First-principles data

PBEsol predicts that Hf3Ti3C4 (P3m1) (at 4 GPa) has a N(E) within ~0.2 eV of E_F of 0.389 states/eV per atom.

PBEsol predicts that In2AuSb3 (Imm2) (cell parameters taken from In2GaSb3) has a N(E) within ~0.2 eV of E_F of 0.524 states/eV per atom.

revPBE predicts that LaMnAu2 (P4/mmm) (under biaxial strain of +1% in the (001) plane) has a N(E) within ~0.2 eV of E_F of 0.673 states/eV per atom, an average band velocity magnitude at E_F of 4.290 10⁵ m/s, a spin polarization near E_F of -27.43 % and a maximum atom-resolved spin moment of 3.929 μB.

PBEsol predicts that BaNi2PAs (I4mm) (under biaxial strain of +0.5% in the (001) plane) (remark: doubtful: the k-mesh, or the interpolation on it, may be too coarse) has a N(E) within ~0.2 eV of E_F of 0.745 states/eV per atom.

PBEsol predicts that V6CoNi (Pm-3) (+2% strain applied along the [001] axis) has a N(E) within ~0.2 eV of E_F of 1.063 states/eV per atom, a strain-induced change in total energy of 5.081 meV/atom and a uniaxial stress (+ tensile, − compressive) of 6.812 GPa.

PBEsol gives BiFeO3 (R3m) a N(E) within ~0.2 eV of E_F of 0.564 states/eV per atom, a spin polarization near E_F of -58.68 % and a maximum atom-resolved spin moment of 2.684 μB. Experiment gives BiFeO3 (R3c) an ordered moment of 3.75 μB (for Fe).

WC predicts that A15 Ta3Au (+3% (110) biaxial strain, out-of-plane dimension fixed) has a N(E) within ~0.2 eV of E_F of 1.430 states/eV per atom.

rev-vdW-DF2 predicts that HfTiGe2 (Amm2) (+1.5% shear deformation between [001] and [100]) has a N(E) within ~0.2 eV of E_F of 0.449 states/eV per atom, an average band velocity magnitude at E_F of 4.261 10⁵ m/s, a strain-induced change in total energy of 0.190 meV/atom and a τ_shear of 0.206 GPa.

LDA gives A15 Mo3Si (remark: doubtful) a N(E) within ~0.2 eV of E_F of 0.509 states/eV per atom.

LDA predicts that Mn2Fe2N (Cmmm) (-0.75% uniaxial strain along [001]) has a N(E) within ~0.2 eV of E_F of 1.053 states/eV per atom, a spin polarization near E_F of -1.11 % and a maximum atom-resolved spin moment of 2.203 μB.

rev-vdW-DF2 gives Co2Al5 (C2/m) (under biaxial strain of +0.8% in the (100) plane) a N(E) within ~0.2 eV of E_F of 0.416 states/eV per atom.

rev-vdW-DF2 predicts that Pt2Mo-type VNi2 (Immm) (+2% strain applied along the [100] axis) has a N(E) within ~0.2 eV of E_F of 0.900 states/eV per atom and an average band velocity magnitude at E_F of 3.270 10⁵ m/s.

LDA gives BiVN2F2 (Cmmm) a N(E) within ~0.2 eV of E_F of 0.475 states/eV per atom, a spin polarization near E_F of 40.88 % and a maximum atom-resolved spin moment of 0.946 μB.

PBE predicts that TiVSi2 (Pmmm) has a N(E) within ~0.2 eV of E_F of 0.709 states/eV per atom and an average band velocity magnitude at E_F of 3.643 10⁵ m/s.

PBE gives SbAgSn2Al2 (P-6m2) (at 3 GPa) (remark: doubtful) a N(E) within ~0.2 eV of E_F of 0.342 states/eV per atom.

optB88-vdW gives AgCuPt (P3m1) a N(E) within ~0.2 eV of E_F of 0.371 states/eV per atom and an average band velocity magnitude at E_F of 8.425 10⁵ m/s.

PBE gives Ce (P6_3/mmc) a N(E) within ~0.2 eV of E_F of 2.603 states/eV per atom and an average band velocity magnitude at E_F of 2.698 10⁵ m/s.

rev-vdW-DF2 predicts that β-WC has a N(E) within ~0.2 eV of E_F of 0.537 states/eV per atom.

PBE gives NiAgIn (P3m1) (-2% strain applied along the [1-100] axis) a N(E) within ~0.2 eV of E_F of 0.491 states/eV per atom.

r²SCAN+rVV10 gives HfMg2 (Fd-3m) a N(E) within ~0.2 eV of E_F of 1.443 states/eV per atom.

r2SCAN gives CoPd3 (P4/mmm) (at 4 GPa) a N(E) within ~0.2 eV of E_F of 0.800 states/eV per atom, an average band velocity magnitude at E_F of 3.772 10⁵ m/s, a spin polarization near E_F of -60.80 % and a maximum atom-resolved spin moment of 2.275 μB. Experiment gives CoPd3 (phase not stated) at ambient pressure an ordered moment of 2 μB (for Co, neutron diffraction).

LDA predicts that MnLi (Pm-3m) (remark: not the ground state) has a N(E) within ~0.2 eV of E_F of 1.047 states/eV per atom, an average band velocity magnitude at E_F of 2.274 10⁵ m/s, a spin polarization near E_F of -74.67 % and a maximum atom-resolved spin moment of 3.336 μB.

rVV10 predicts that HfTaNbC3 (I4mm) has a N(E) within ~0.2 eV of E_F of 0.313 states/eV per atom.

LDA predicts that PbReSe4 (P3m1) (at 0.5 GPa) has a N(E) within ~0.2 eV of E_F of 0.849 states/eV per atom, a spin polarization near E_F of 6.50 % and a maximum atom-resolved spin moment of 0.520 μB.

PBE gives CrGa4 (Immm) (remark: not the ground state) a N(E) within ~0.2 eV of E_F of 0.551 states/eV per atom, a spin polarization near E_F of 8.91 % and a maximum atom-resolved spin moment of 2.901 μB.

PBE+D3(BJ) gives S (Pm-3m) a N(E) within ~0.2 eV of E_F of 0.450 states/eV per atom and an average band velocity magnitude at E_F of 14.88 10⁵ m/s.

PBE predicts that W2Mo3 (R-3m) (at 10 GPa) has a N(E) within ~0.2 eV of E_F of 0.763 states/eV per atom.

LDA gives Co2NiSn2S2 (C2/m) a N(E) within ~0.2 eV of E_F of 0.853 states/eV per atom and a maximum atom-resolved spin moment of 0.002 μB.

revTPSS gives PtCoNiSi6 (I4mm) (at 6 GPa) a N(E) within ~0.2 eV of E_F of 0.129 states/eV per atom.

LDA gives HfTi3Si4 (Pm) a N(E) within ~0.2 eV of E_F of 0.281 states/eV per atom.

r2SCAN predicts that HfTiN2 (P4/mmm) has a N(E) within ~0.2 eV of E_F of 0.408 states/eV per atom and an average band velocity magnitude at E_F of 7.378 10⁵ m/s.

r2SCAN gives a sheet of TaSnS4 a N(E) within ~0.2 eV of E_F of 0.396 states/eV per atom.